{"compound": "Ni12ZnGa3 intermetallic", "space_group": "P4/mmm", "method": "r2SCAN meta-GGA", "electron occupation of the 3d subshell per nickel atom": 8.9, "occupied Ni 3d band center relative to the Fermi level [eV]": -1.94, "electron occupation of the 3d subshell per zinc atom": 10, "occupied Zn 3d band center relative to the Fermi level [eV]": -7.22, "electron occupation of the 4s subshell per gallium atom": 1.3, "occupied Ga 4s band center relative to the Fermi level [eV]": -7.50}
{"compound": "Rb2HgSnBr6 (rubidium mercury tin bromide)", "space_group": "R-3", "method": "r²SCAN+rVV10", "electron occupation of the 5p subshell per tin atom": 1.5, "electron occupation of the 4p subshell per bromine atom": 5.6, "Br 4p-band center vs. VBM (occupied states) [eV]": -2.59}
{"compound": "La2AgAs (lanthanum silver arsenide)", "space_group": "Cmcm", "method": "r²SCAN+rVV10", "electron occupation of the 5d subshell per lanthanum atom": 2.1, "occupied La 5d band center relative to the Fermi level [eV]": -2.02, "electron occupation of the 4f subshell per lanthanum atom": 0.1, "occupied La 4f band center relative to the Fermi level [eV]": -2.05, "electron occupation of the 4d subshell per silver atom": 9.8, "occupied Ag 4d band center relative to the Fermi level [eV]": -4.94}
{"compound": "TlPbSbBr6", "space_group": "P-31c", "method": "r²SCAN+rVV10", "electron occupation of the 5s subshell per antimony atom": 2.0, "Sb 5s-band center vs. VBM (occupied states) [eV]": -7.93, "electron occupation of the 5p subshell per antimony atom": 2.1, "electron occupation of the 4p subshell per bromine atom": 5.4, "Br 4p-band center vs. VBM (occupied states) [eV]": -2.32}
{"compound": "CuAu-ordered Ga0.5Al0.5As", "space_group": "P-4m2", "method": "r2SCAN meta-GGA", "electron occupation of the 4s subshell per gallium atom": 1.1, "Ga 4s-band center vs. VBM (occupied states) [eV]": -6.78, "electron occupation of the 4p subshell per gallium atom": 1.8, "electron occupation of the 3p subshell per aluminum atom": 1.7, "electron occupation of the 4s subshell per arsenic atom": 1.4, "As 4s-band center vs. VBM (occupied states) [eV]": -10.86}
{"compound": "Ti6CuC4", "space_group": "Cmcm", "method": "r2SCAN meta-GGA", "electron occupation of the 3d subshell per titanium atom": 2.8, "occupied Ti 3d band center relative to the Fermi level [eV]": -2.43, "electron occupation of the 3d subshell per copper atom": 9.6, "occupied Cu 3d band center relative to the Fermi level [eV]": -3.68, "electron occupation of the 2p subshell per carbon atom": 3.4, "occupied C 2p band center relative to the Fermi level [eV]": -3.14}
{"compound": "Ca2Sc2Bi2P", "space_group": "I4/mmm", "method": "r²SCAN+rVV10", "electron occupation of the 3d subshell per scandium atom": 1.9, "occupied Sc 3d band center relative to the Fermi level [eV]": -2.81, "electron occupation of the 6s subshell per bismuth atom": 1.8, "occupied Bi 6s band center relative to the Fermi level [eV]": -11.35, "electron occupation of the 6p subshell per bismuth atom": 4.5, "occupied Bi 6p band center relative to the Fermi level [eV]": -2.85}
{"compound": "SrBiGaO4 (strontium bismuth gallium oxide)", "space_group": "Cmcm", "method": "r2SCAN meta-GGA", "electron occupation of the 4p subshell per gallium atom": 0.8, "Ga 4p-band center vs. VBM (occupied states) [eV]": -3.52, "electron occupation of the 2p subshell per oxygen atom": 5.1, "O 2p-band center vs. VBM (occupied states) [eV]": -2.49}
{"compound": "CeNi9Si2 (cerium nickel silicide)", "space_group": "I41/amd", "method": "r2SCAN meta-GGA", "electron occupation of the 5d subshell per cerium atom": 2.7, "occupied Ce 5d band center relative to the Fermi level [eV]": -3.02, "electron occupation of the 4f subshell per cerium atom": 1.0, "occupied Ce 4f band center relative to the Fermi level [eV]": -1.13, "electron occupation of the 3d subshell per nickel atom": 8.9, "occupied Ni 3d band center relative to the Fermi level [eV]": -2.11}
{"compound": "NH4PbI3", "space_group": "Pnma", "method": "r²SCAN+rVV10", "electron occupation of the 2p subshell per nitrogen atom": 4.2, "N 2p-band center vs. VBM (occupied states) [eV]": -9.19, "electron occupation of the 1s subshell per hydrogen atom": 0.5, "H 1s-band center vs. VBM (occupied states) [eV]": -9.19, "electron occupation of the 6s subshell per lead atom": 2.0, "Pb 6s-band center vs. VBM (occupied states) [eV]": -6.84}
{"compound": "TiIr2Ga2 intermetallic", "space_group": "Pmmn", "method": "r2SCAN meta-GGA", "electron occupation of the 4p subshell per gallium atom": 2.2, "occupied Ga 4p band center relative to the Fermi level [eV]": -3.77}
{"compound": "Fe14ZnGa intermetallic", "space_group": "Cmmm", "method": "r2SCAN meta-GGA", "electron occupation of the 3d subshell per iron atom": 6.8, "occupied Fe 3d band center relative to the Fermi level [eV]": -2.41, "electron occupation of the 3d subshell per zinc atom": 9.9, "occupied Zn 3d band center relative to the Fermi level [eV]": -7.58, "electron occupation of the 4s subshell per gallium atom": 1.3, "occupied Ga 4s band center relative to the Fermi level [eV]": -7.70}
{"compound": "Cs2SrV4O12 (cesium strontium vanadium oxide)", "space_group": "P4/mmm", "method": "r2SCAN meta-GGA", "electron occupation of the 5p subshell per cesium atom": 6.0, "Cs 5p-band center vs. VBM (occupied states) [eV]": -6.02, "electron occupation of the 3d subshell per vanadium atom": 3.0, "V 3d-band center vs. VBM (occupied states) [eV]": -3.12, "electron occupation of the 2p subshell per oxygen atom": 4.8, "O 2p-band center vs. VBM (occupied states) [eV]": -2.10}
{"compound": "NaLa(SO4)2", "space_group": "P-1", "method": "r2SCAN meta-GGA", "electron occupation of the 5d subshell per lanthanum atom": 1.1, "La 5d-band center vs. VBM (occupied states) [eV]": -3.88, "electron occupation of the 4f subshell per lanthanum atom": 0.2, "La 4f-band center vs. VBM (occupied states) [eV]": -2.32, "electron occupation of the 3p subshell per sulfur atom": 1.2, "S 3p-band center vs. VBM (occupied states) [eV]": -6.08}
{"compound": "Rb5IBr4", "space_group": "Immm", "method": "r²SCAN+rVV10", "electron occupation of the 4p subshell per rubidium atom": 6.0, "Rb 4p-band center vs. VBM (occupied states) [eV]": -9.17, "electron occupation of the 5p subshell per iodine atom": 5.7, "I 5p-band center vs. VBM (occupied states) [eV]": -0.36, "electron occupation of the 4p subshell per bromine atom": 5.8, "Br 4p-band center vs. VBM (occupied states) [eV]": -0.80}
{"compound": "Ta4Co5Sb5", "space_group": "I-4", "method": "r2SCAN meta-GGA", "electron occupation of the 5d subshell per tantalum atom": 4.1, "Ta 5d-band center vs. VBM (occupied states) [eV]": -2.32, "electron occupation of the 3d subshell per cobalt atom": 8.0, "Co 3d-band center vs. VBM (occupied states) [eV]": -1.57, "electron occupation of the 5s subshell per antimony atom": 1.5, "Sb 5s-band center vs. VBM (occupied states) [eV]": -9.92}
{"compound": "La2CoGa4Sn2", "space_group": "I4/mmm", "method": "r2SCAN meta-GGA", "electron occupation of the 5p subshell per tin atom": 2.5, "occupied Sn 5p band center relative to the Fermi level [eV]": -3.19}
{"compound": "K4GeO3(NH2)2", "space_group": "P21/c", "method": "r2SCAN meta-GGA", "electron occupation of the 3p subshell per potassium atom": 6.0, "K 3p-band center vs. VBM (occupied states) [eV]": -12.59, "electron occupation of the 4s subshell per germanium atom": 0.6, "Ge 4s-band center vs. VBM (occupied states) [eV]": -6.65, "electron occupation of the 4p subshell per germanium atom": 1.1, "Ge 4p-band center vs. VBM (occupied states) [eV]": -3.35}
{"compound": "La12Ru6Bi intermetallic", "space_group": "Im-3", "method": "r2SCAN meta-GGA", "electron occupation of the 5d subshell per lanthanum atom": 2.1, "occupied La 5d band center relative to the Fermi level [eV]": -1.67, "electron occupation of the 4f subshell per lanthanum atom": 0.2, "occupied La 4f band center relative to the Fermi level [eV]": -1.44, "electron occupation of the 4d subshell per ruthenium atom": 7.4, "occupied Ru 4d band center relative to the Fermi level [eV]": -1.93}
{"compound": "La3In2Al intermetallic", "space_group": "P-3m1", "method": "r2SCAN meta-GGA", "electron occupation of the 5p subshell per indium atom": 1.9, "occupied In 5p band center relative to the Fermi level [eV]": -1.50, "electron occupation of the 3p subshell per aluminum atom": 1.9, "occupied Al 3p band center relative to the Fermi level [eV]": -1.42}
{"compound": "La5ZnTe4", "space_group": "I4/m", "method": "r²SCAN+rVV10", "electron occupation of the 5d subshell per lanthanum atom": 2.3, "occupied La 5d band center relative to the Fermi level [eV]": -2.37, "electron occupation of the 4f subshell per lanthanum atom": 0.2, "occupied La 4f band center relative to the Fermi level [eV]": -2.10, "electron occupation of the 3d subshell per zinc atom": 9.9, "occupied Zn 3d band center relative to the Fermi level [eV]": -6.92}
{"compound": "C6H4Ag2AsNO6", "space_group": "P21", "method": "r²SCAN+rVV10", "electron occupation of the 4d subshell per silver atom": 9.8, "Ag 4d-band center vs. VBM (occupied states) [eV]": -2.31, "electron occupation of the 2p subshell per carbon atom": 2.7, "C 2p-band center vs. VBM (occupied states) [eV]": -5.97, "electron occupation of the 4s subshell per arsenic atom": 0.6, "As 4s-band center vs. VBM (occupied states) [eV]": -10.15}
{"compound": "Sc4BiAsTe2", "space_group": "P2/m", "method": "r2SCAN meta-GGA", "electron occupation of the 4s subshell per arsenic atom": 1.6, "occupied As 4s band center relative to the Fermi level [eV]": -11.54, "electron occupation of the 4p subshell per arsenic atom": 4.1, "occupied As 4p band center relative to the Fermi level [eV]": -3.48, "electron occupation of the 5s subshell per tellurium atom": 1.7, "occupied Te 5s band center relative to the Fermi level [eV]": -12.47}
{"compound": "Sr3In8Ge3 (strontium indium germanide)", "space_group": "Immm", "method": "r2SCAN meta-GGA", "electron occupation of the 5s subshell per indium atom": 1.2, "occupied In 5s band center relative to the Fermi level [eV]": -5.58, "electron occupation of the 5p subshell per indium atom": 2.2, "occupied In 5p band center relative to the Fermi level [eV]": -3.06, "electron occupation of the 4s subshell per germanium atom": 1.6, "occupied Ge 4s band center relative to the Fermi level [eV]": -7.78}
{"compound": "Ba2Ag3InSn4 intermetallic", "space_group": "P-4m2", "method": "r2SCAN meta-GGA", "electron occupation of the 5p subshell per indium atom": 2.2, "occupied In 5p band center relative to the Fermi level [eV]": -3.54, "electron occupation of the 5s subshell per tin atom": 1.6, "occupied Sn 5s band center relative to the Fermi level [eV]": -7.19, "electron occupation of the 5p subshell per tin atom": 3.2, "occupied Sn 5p band center relative to the Fermi level [eV]": -2.37}
{"compound": "RbScSnBr6", "space_group": "P312", "method": "r²SCAN+rVV10", "electron occupation of the 4p subshell per rubidium atom": 6.0, "Rb 4p-band center vs. VBM (occupied states) [eV]": -9.97, "electron occupation of the 3d subshell per scandium atom": 1.5, "electron occupation of the 5s subshell per tin atom": 2.0, "Sn 5s-band center vs. VBM (occupied states) [eV]": -4.72, "electron occupation of the 5p subshell per tin atom": 1.4}
{"compound": "LaCu2In5", "space_group": "Immm", "method": "r2SCAN meta-GGA", "electron occupation of the 5d subshell per lanthanum atom": 2.1, "occupied La 5d band center relative to the Fermi level [eV]": -2.22, "electron occupation of the 4f subshell per lanthanum atom": 0.2, "occupied La 4f band center relative to the Fermi level [eV]": -1.22, "electron occupation of the 3d subshell per copper atom": 9.7, "occupied Cu 3d band center relative to the Fermi level [eV]": -3.62}
{"compound": "MgNiGe (magnesium nickel germanide)", "space_group": "Pnma", "method": "r2SCAN meta-GGA", "electron occupation of the 3d subshell per nickel atom": 9.0, "occupied Ni 3d band center relative to the Fermi level [eV]": -2.26, "electron occupation of the 4s subshell per germanium atom": 1.6, "occupied Ge 4s band center relative to the Fermi level [eV]": -9.35, "electron occupation of the 4p subshell per germanium atom": 3.7, "occupied Ge 4p band center relative to the Fermi level [eV]": -3.68}
{"compound": "TiNiIrAl intermetallic", "space_group": "F-43m", "method": "r2SCAN meta-GGA", "electron occupation of the 3p subshell per aluminum atom": 2.6, "Al 3p-band center vs. VBM (occupied states) [eV]": -4.00}
{"compound": "LaSiP3", "space_group": "P21/c", "method": "r2SCAN meta-GGA", "electron occupation of the 5d subshell per lanthanum atom": 1.9, "La 5d-band center vs. VBM (occupied states) [eV]": -2.90, "electron occupation of the 4f subshell per lanthanum atom": 0.2, "La 4f-band center vs. VBM (occupied states) [eV]": -1.47, "electron occupation of the 3p subshell per silicon atom": 2.4, "electron occupation of the 3p subshell per phosphorus atom": 3.7}
{"compound": "Pt2RhIn intermetallic", "space_group": "I4/mmm", "method": "r2SCAN meta-GGA", "electron occupation of the 5p subshell per indium atom": 2.1, "occupied In 5p band center relative to the Fermi level [eV]": -4.42}
{"compound": "VRuGe", "space_group": "P-3m1", "method": "r2SCAN meta-GGA", "electron occupation of the 3d subshell per vanadium atom": 3.9, "occupied V 3d band center relative to the Fermi level [eV]": -2.12, "electron occupation of the 4d subshell per ruthenium atom": 7.5, "occupied Ru 4d band center relative to the Fermi level [eV]": -3.04, "electron occupation of the 4s subshell per germanium atom": 1.3, "occupied Ge 4s band center relative to the Fermi level [eV]": -10.18}